Crystal, System, Theory, max. H restoring force [eV/Å], Vertical distance risen by H at the point of strongest force [Å], Polar angle of the outgoing velocity as the H comes free [°], Lateral KE of the ejected H as it comes clear [eV], E_kin of the slab at the instant the ejected H clears the surface [eV], Displacement of the most displaced slab atom as the hydrogen atom clears the surface [Å]
"hydroxylated monoclinic HfO2(-111), with 2.3 terminal OH and 2.3 bridging OH per nm²", "recoil ejection of H from the surface, kick along the outward normal to the H atom, which has 1 H-O bond to the surface and is outermost, 1.31 nm² cell at 0 K, one trajectory after a recoil of 5.892 eV", r2SCAN molecular dynamics, 5.46, 0.62, 57, 0.47, 0.05, 0.18